Computed values

crystal & space group & case & method & calculated largest E$_g$ near the Fermi energy [eV] & calculated HOMO-LUMO gap [eV] \\
\hline
InAlPSb & Pmc2$_1$ & Sn$_{Sb}$, 1 in 8 & HSE06 & 0.368 & 0.000 \\